First-principles data

Crystal	System	Method	Bader charge of the Mg atom in charge state +2 [e]
tellurobismuthite (Bi₂Te₃)	Mgᵢ defect	r2SCAN+rVV10	1.62
rhombohedral BaTiO₃	Mgᵢ defect	DFT (r2SCAN)	1.71